Computed values

GGA-PBEsol run on silicon carbide (space group P3m1, trigonal), +1% [1-100] uniaxial strain finished: energy relative to the unstrained cell = 1.461 meV/atom, uniaxial stress, positive in tension = 4.400 GPa